With LDA, we obtain for NiAs-type ScTe a formation energy of -1.28 eV per atom.